{"formula": "Ga2Ni3Mn", "sg": "P-3m1", "xc": "r²SCAN", "average DOS within approximately ±0.2 eV of the Fermi level [states/eV per atom]": 0.588, "spin polarization P close to the Fermi level [%]": -29.29, "maximum local spin moment [Bohr magnetons]": 3.804}
{"formula": "Zn5La4Ca", "sg": "P4/mmm", "xc": "MACE-MPA-0 (machine-learned potential)", "lowest ω_opt(Γ) (< 0 if imaginary) [cm⁻¹]": 33.74}
{"formula": "ZnAl2Se3Te", "sg": "P1", "case": "neutral Zn-on-Se antisite (site 3 of 3), 35-atom cell, from the pure elements", "xc": "WC", "remark": "doubtful: it includes the strain energy of another functional's geometry", "defect formation enthalpy ΔH_f [eV]": 3.61}
{"formula": "SnMnNa2Se4", "sg": "P-4", "case": "neutral interstitial copper atom (Cu_i), 32-atom cell", "xc": "HSE", "computed largest eigenvalue gap in the neighborhood of the Fermi level [eV]": 0.438, "maximum local spin moment [Bohr magnetons]": 4.456}
{"formula": "Na3NiF6", "sg": "P21/c", "case": "Cl substituting for F (site 2 of 3), 1 in 24", "xc": "BEEF-vdW", "remark": "doubtful: it includes the strain energy of another functional's geometry", "ΔE_sub [eV]": 2.15}
{"formula": "beta-gallium selenide", "sg": "P6_3/mmc", "case": "nickel substitutional on gallium (NiGa), 1 in 16", "xc": "TM", "net μ_spin per cell [Bohr magnetons]": 1, "maximum local spin moment [Bohr magnetons]": 0.708}
{"formula": "V2O5", "sg": "Fdd2", "case": "N substituting for O (site 1 of 3), 3.33% N", "xc": "MVS", "net μ_spin per cell [Bohr magnetons]": 0.981, "maximum local spin moment [Bohr magnetons]": 0.594}
{"formula": "Pd2Cr5V", "sg": "P-4m2", "xc": "PBEsol+SOC", "average DOS within approximately ±0.4 eV of the Fermi level [states/eV per atom]": 1.385, "ΔE_mix vs. Pm-3n V3Pd and Pm-3n Cr3Pd [meV per atom]": -0.107}
{"formula": "C14 Ir2Mg", "case": "neutral vacant iridium site (VIr) (6-fold site), 36-atom cell, Ir-rich", "xc": "MACE-MPA-0 (machine-learned potential)", "defect formation enthalpy ΔH_f [eV]": 1.81}
{"formula": "In3Zr5", "sg": "P6_3/mcm", "xc": "MS0", "average DOS within approximately ±0.4 eV of the Fermi level [states/eV per atom]": 1.001}
{"formula": "Zn4AgBa5", "sg": "P4/mmm", "case": "(101) surface plane, 11.8 Å film", "xc": "r²SCAN", "average DOS within approximately ±0.2 eV of the Fermi level [states/eV per atom]": 0.844}
{"formula": "MoW2Ge2Si4", "sg": "I4mm", "case": "neutral tungsten-on-molybdenum antisite defect (WMo), 36-atom cell", "xc": "r²SCAN", "average DOS within approximately ±0.4 eV of the Fermi level [states/eV per atom]": 0.137}